First-principles data

Within HSE06, Y6MnGe2S14(10-10) surface (space group #143) (top layer S, then S and Y, from the bulk band edges) is found to have an IP of 6.18 eV. Within r2SCAN, the (10-12) surface of BiHfSbO6 (space group P-31c) (ending in 2 O over O) is found to have a γ_surf of 0.86 J/m2.